Simulation summary

revTPSS run on eta2-AlCu [C2/m] finished: density of states within about 0.2 eV of the Fermi energy = 0.209 states/eV per atom
GGA-PBE run on rhombohedral Li4CaCdGe2 (lithium calcium cadmium germanide) [R-3m], -2% biaxial strain in the (0001) plane finished: density of states within about 0.2 eV of the Fermi energy = 0.245 states/eV per atom, total energy per atom referenced to zero strain = 3.553 meV/atom, half-trace of the in-plane stress tensor (compression negative) = -1.506 GPa